Compound, Space group, Case, Functional, Remark, Formation enthalpy [eV atom⁻¹]
CsTlGeCl5Br, Imm2, -, DFT-HSE06, -, -1.22
In3Ga3SeS2Te3, "P1, #1", -, DFT (LDA), doubtful: it relaxed to a cell whose proportions differ from the given one's by over 8%, -0.42
Ca2Zn2SiAl, "P-6m2, #187", -, PET-OMAD-S (machine-learned potential), -, -0.34
Rb2MnI4, "I4/mmm, #139", -, DFT-r2SCAN, -, -1.47
Sn2Te2SeS, "Pm, #6", -, PET-OMat-S (machine-learned potential), -, -0.18
CsGaTe2, C2, -, BLYP, doubtful: it includes the strain energy of another functional's geometry, -0.77
K2Cs2SSe, "P4mm, #99", -, PET-OMat-S (machine-learned potential), -, -0.93
Pt5GeSi3, "Amm2, #38", -, DFT-HSE06, doubtful: it includes the strain energy of another functional's geometry, -0.42
CdInAlTe4, "I-4, #82", -, DFT-HSE06, -, -0.55
Al2PSb, "Pmc21, #26", -, DFT-PBEsol, -, -0.30
LiBa2NTe, P4/mmm, -, optB86b-vdW, doubtful: it includes the strain energy of another functional's geometry, -1.05
K2Ba2BiSb, "P-4m2, #115", superlattice with a 1 + 1 repeat, PET-MAD-S 1.6 (machine-learned potential), -, -0.96
CuGaSeS, Cc, -, DFT (LDA), -, -0.55
Ba2Ca3Bi2O2, "P-4m2, #115", -, MACE-MPA-0 (machine-learned potential), -, -1.72
In4PBiSb2, "Amm2, #38", -, DFT-PBEsol, -, -0.03
TlAu2Sb, "Pm, #6", -, SevenNet-0 (machine-learned potential), -, -0.06
Be3ZnS3Se, P3m1, -, MACE-MPA-0 (machine-learned potential), -, -0.89
defect chalcopyrite cadmium thiogallate, "I-4, #82", -, MACE-MPA-0 (machine-learned potential), -, -0.70
AgCuCdSnS4, "I-4, #82", -, DFT (LDA), -, -0.45
Na2ThAu2Se4, "C2/m, #12", -, DFT-PBEsol, -, -0.95
Ti6InBi, "P-6m2, #187", -, MS-PBEl, -, -0.18
HfPtZn, "Cmcm, #63", -, DFT-HSE06, -, -0.96
KTlPb2Br6, R3, -, DFT (LDA), -, -1.27
YTaAl, "P4/nmm, #129", -, MACE-MPA-0 (machine-learned potential), -, -0.24
Sb2S2Te, R-3m, -, rev-vdW-DF2, -, -0.22
MnFePtAl, "F-43m, #216", -, DFT-PBEsol, -, -0.41
Zn4SiGeO8, "F-43m, #216", -, MACE-MPA-0 (machine-learned potential), -, -1.85
YZnGa3, "I4mm, #107", -, DFT-PBEsol, -, -0.44
MgGePAs, "R3m, #160", -, DFT-HSE06, doubtful: it includes the strain energy of another functional's geometry, -0.28
In2SnSi3O11, P1, -, r2SCAN+rVV10, -, -2.32
SrIrSi, "P4/nmm, #129", -, DFT-r2SCAN, -, -0.82
Bi3O4Cl, "P4/mmm, #123", -, DFT (LDA), -, -1.51